Computed values

## F-43m SiC(100) on Fm-3m LaN(100)
r2SCAN+rVV10 with HSE06 band edges results
VBO (SiC − LaN): -0.536 eV
CBO (SiC − LaN): 1.05 eV

## Ru(11-20)/single-layer GaS junction
r2SCAN+rVV10 results
unrelaxed work of separation W_sep: 1.65 J/m^2
height of the monolayer above the substrate surface: 2.20 Å
work function Φ of the contact: 4.45 eV
vacuum-level shift ΔE_vac upon sheet adsorption: -0.0179 eV

## Pm-3m RuAl(110) on R-3m KTbS2(10-14)
r2SCAN+rVV10 results
shortest nearest-neighbor distance across the interface: 2.39 Å
dipole potential step across the interface: 1.59 eV

## β-(Al0.75In0.25)2O3/β-(Al0.25Ga0.75)2O3 heterojunction grown on β-Ga2O3(001)
a dielectric-dependent hybrid + SOC results
remark: this method failed a lab check: barrier for holes
VBO (β-(Al0.75In0.25)2O3 − β-(Al0.25Ga0.75)2O3): -0.323 eV

## bilayer with ZrSeS on top of WSSe
r2SCAN+rVV10 with HSE06 band edges results
remark: this method failed a lab check: barrier for holes
VBO (WSSe − ZrSeS): 0.988 eV

## film of SrTe(100) [Fm-3m] on GeS(001) [Pnma]
r2SCAN+rVV10 results
work of separation per unit area: 0.282 J/m^2
shortest nearest-neighbor distance across the interface: 3.00 Å
dipole potential step across the interface: -0.382 eV

## film of Na3OCl(110) [Pm-3m] on GeSe(100) [Pnma], coincidence cell 2
r2SCAN+rVV10 results
work of separation per unit area: 0.342 J/m^2
shortest nearest-neighbor distance across the interface: 2.97 Å
dipole potential step across the interface: -0.883 eV

## TiS2/single-layer SnSe2 junction
r2SCAN+rVV10 results
unrelaxed work of separation W_sep: 0.245 J/m^2
height of the monolayer above the substrate surface: 3.31 Å
work function Φ of the contact: 6.00 eV
vacuum-level shift ΔE_vac upon sheet adsorption: -0.209 eV

## film of WN(0001) [P-6m2] on Ag2BaS2(0001) [P-3m1], coincidence cell 2
r2SCAN+rVV10 results
remark: this method failed a lab check: work of separation
work of separation per unit area: 2.20 J/m^2

## GaN/In0.1875Al0.3125Ga0.5N heterojunction grown on GaN(0001)
HSE06 + SOC results
CBO (In0.1875Al0.3125Ga0.5N − GaN): -0.127 eV
calculated bandgap of GaN: 3.22 eV
calculated bandgap of In0.1875Al0.3125Ga0.5N: 3.08 eV

## film of WSe2(0001) [P63/mmc] on MoSe2(0001) [P63/mmc]
r2SCAN+rVV10 results
work of separation per unit area: 0.391 J/m^2
shortest nearest-neighbor distance across the interface: 3.75 Å
dipole potential step across the interface: -0.0953 eV

## Fm-3m Au(111) on Fmmm Rb2P3(111)
r2SCAN+rVV10 results
remark: this method failed a lab check: work of separation
work of separation per unit area: 0.746 J/m^2